According to r2SCAN meta-GGA, Cu₂GaBS₄ [I4̄] has a B0 of 101 GPa.
According to r2SCAN meta-GGA, Ta₂Nb₃B₆ [Cmmm] has a B0 of 291 GPa.